DFT results

[r2SCAN+U] CdCuO₂ (space group Pmma): largest atomic magnetic moment = 0.59 μ_B, μ0M = 0.00 T, energy by which FM order is favored over the best competing order = -127.3 meV per magnetic atom
[r²SCAN] Y2SbS3 (space group P-3m1): r2SCAN high-frequency relative permittivity = 6.97
[r²SCAN] Ga₃Mn (space group P4₂/mnm): average volume per atom = 16.6 Å³/atom
[r²SCAN] TaMg₂O₄ (space group P1): enthalpy of formation = -2.90 eV/atom
[r²SCAN] SnGa₂Fe (space group P4/nmm): enthalpy of formation = 0.06 eV/atom
[r2SCAN+rVV10] AlGaNi₂S₅ (space group P3m1): ρ = 3.83 g cm⁻³, energy above the convex hull of competing phases = 8 meV per atom, crystal binding energy relative to isolated atoms = 4.36 eV/atom
[r²SCAN] AgLi₂SiO₄ (space group I-42m): largest atomic magnetic moment = 0.35 μ_B, μ0M = 0.00 T, energy by which FM order is favored over the best competing order = -24 meV per magnetic atom
[r²SCAN] Ga₆B (space group P-1): enthalpy of formation = 0.08 eV/atom